PET-OMat-S (machine-learned potential) gives AgPt2Ga (space group I4/mmm) (remark: doubtful: the cell is unstable against strain in DFT) an elastic constant C11 of 167.5 GPa, an elastic constant C12 of 192.9 GPa, an elastic constant C13 of 145.2 GPa, an elastic constant C33 of 205.2 GPa and an elastic constant C44 of 44.61 GPa.
DFT-PBEsol predicts that Pd2NiSn (space group Fm-3m) (remark: doubtful: the cell is unstable against strain in DFT) has an elastic constant C11 of 167.3 GPa, an elastic constant C12 of 185.5 GPa and an elastic constant C44 of 93.50 GPa.
PET-MAD-S 1.6 (machine-learned potential) predicts that Au2CuPd2Sn (space group R3m) has an elastic constant C11 of 147.2 GPa, an elastic constant C12 of 137.0 GPa, an elastic constant C13 of 98.62 GPa, an elastic constant C33 of 125.0 GPa and an elastic constant C44 of 11.80 GPa.
PET-OMat-S (machine-learned potential) gives Pb4Ge2SeTe5 (space group P3m1) an elastic constant C11 of 46.40 GPa, an elastic constant C12 of 33.21 GPa, an elastic constant C13 of 20.34 GPa, an elastic constant C33 of 30.19 GPa and an elastic constant C44 of -41.42 GPa.
DFT-PBEsol gives TiGe3 (space group I4/mmm) (remark: doubtful: the cell is unstable against strain in DFT) an elastic constant C11 of 117.9 GPa, an elastic constant C12 of 139.6 GPa, an elastic constant C13 of 62.41 GPa, an elastic constant C33 of 129.3 GPa and an elastic constant C44 of -20.99 GPa.
PET-MAD-S 1.6 (machine-learned potential) gives SrTiCl6 (space group R-3m) an elastic constant C11 of 5.64 GPa, an elastic constant C12 of 2.99 GPa, an elastic constant C13 of 6.44 GPa, an elastic constant C33 of 71.91 GPa and an elastic constant C44 of 3.97 GPa.
DFT (LDA) predicts that KAuTe (space group F-43m) (remark: doubtful: the cell is unstable against strain in DFT) has an elastic constant C11 of 80.86 GPa, an elastic constant C12 of 30.03 GPa and an elastic constant C44 of -56.03 GPa.
PET-OMat-S (machine-learned potential) gives Mn2FeIn (space group F-43m) (remark: not the ground state) an elastic constant C11 of 88.92 GPa, an elastic constant C12 of 89.76 GPa and an elastic constant C44 of 69.46 GPa.
DFT-PBEsol gives KScSSe (space group P3m1) (remark: doubtful: the cell is unstable against strain in DFT) an elastic constant C11 of 74.25 GPa, an elastic constant C12 of 26.63 GPa, an elastic constant C13 of 23.40 GPa, an elastic constant C33 of 99.81 GPa and an elastic constant C44 of -23.95 GPa.
DFT-PBEsol gives Ca2HgP2 (space group I4/mmm) an elastic constant C11 of 79.06 GPa, an elastic constant C12 of 30.63 GPa, an elastic constant C13 of 6.81 GPa, an elastic constant C33 of 113.8 GPa and an elastic constant C44 of -0.99 GPa.
DFT-PBEsol gives Ge2ZnS2Te (space group P3m1) (remark: doubtful: the cell is unstable against strain in DFT) an elastic constant C11 of 80.44 GPa, an elastic constant C12 of 43.54 GPa, an elastic constant C13 of 14.85 GPa, an elastic constant C33 of 28.99 GPa and an elastic constant C44 of -19.54 GPa.
SevenNet-l3i5 (machine-learned potential) gives LiTl2AlF6 (space group Fm-3m) an elastic constant C11 of 42.50 GPa, an elastic constant C12 of 48.97 GPa and an elastic constant C44 of 29.57 GPa.